DFT results

Task: estimate the r2SCAN+rVV10 result for monoclinic AlTeBr (C2/m).
Answer: energy separation ΔE to the next valence band 0.02 eV

Q: What does r2SCAN give for triclinic Ca10AlTi8NbSi10O50 (P-1)?
A: The energy separation ΔE to the next valence band is 0.02 eV.

Q: What does r2SCAN+rVV10 give for monoclinic Cs3RhCl6 (C2/m)?
A: The energy separation ΔE to the next valence band is 0.00 eV.

Task: estimate the r2SCAN+rVV10 result for triclinic C14H15ClN2O2S (P-1).
Answer: energy separation ΔE to the next valence band 0.07 eV

Q: What does r2SCAN+rVV10 give for orthorhombic C8H12B2N4O5 (P2_12_12)?
A: The energy separation ΔE to the next valence band is 0.00 eV.

Q: What does r2SCAN give for monoclinic CoGeS (P2_1/c)?
A: The energy separation ΔE to the next valence band is 0.00 eV.

Q: What does r2SCAN+rVV10 give for triclinic AuGaBrCl3 (P1)?
A: The energy separation ΔE to the next valence band is 0.68 eV.

Q: What does r2SCAN give for monoclinic NdP5 (P2_1/m)?
A: The energy separation ΔE to the next valence band is 0.20 eV.

Q: What does r2SCAN give for SrZrO3 (R-3c)?
A: The energy separation ΔE to the next valence band is 0.10 eV.

Task: estimate the r2SCAN+rVV10 result for AgGeTe3 (Cc).
Answer: energy separation ΔE to the next valence band 0.00 eV

Q: What does r2SCAN+rVV10 give for MgCl2·4H2O (Pbcn)?
A: The energy separation ΔE to the next valence band is 0.00 eV.

Task: estimate the r2SCAN result for monoclinic potassium holmium double tungstate.
Answer: energy separation ΔE to the next valence band 0.01 eV

Task: estimate the r2SCAN result for K2GaF5 (C2/m).
Answer: energy separation ΔE to the next valence band 0.00 eV

Q: What does r2SCAN give for RbNa2Au3P2 (R-3m)?
A: The energy separation ΔE to the next valence band is 0.00 eV.

Task: estimate the r2SCAN+rVV10 result for CsRbPdBr4 (Pmmm).
Answer: energy separation ΔE to the next valence band 0.00 eV

Q: What does r2SCAN give for orthorhombic LiBaYS3 (Cmcm)?
A: The energy separation ΔE to the next valence band is 0.00 eV.

Task: estimate the r2SCAN+rVV10 result for orthorhombic bromine nitrate (P2_12_12_1).
Answer: energy separation ΔE to the next valence band 0.10 eV

Task: estimate the r2SCAN+rVV10 result for trigonal NaBaLaCl6 (P-31c).
Answer: energy separation ΔE to the next valence band 0.00 eV

Q: What does r2SCAN give for tetragonal LaY(AsO4)2 (I-4)?
A: The energy separation ΔE to the next valence band is 0.00 eV.

Task: estimate the r2SCAN result for orthorhombic magnesium selenate (Cmce).
Answer: energy separation ΔE to the next valence band 0.00 eV

Q: What does r2SCAN+rVV10 give for Na8Sb2Se (Immm)?
A: The energy separation ΔE to the next valence band is 0.16 eV.

Q: What does r2SCAN give for rhombohedral Cs2ZrTe3O12 (R-3m)?
A: The energy separation ΔE to the next valence band is 0.00 eV.

Task: estimate the r2SCAN+rVV10 result for trigonal BaMgCdAs2 (P3m1).
Answer: energy separation ΔE to the next valence band 0.00 eV

Task: estimate the r2SCAN+rVV10 result for K2Tl3InBr6 (C2/m).
Answer: energy separation ΔE to the next valence band 1.05 eV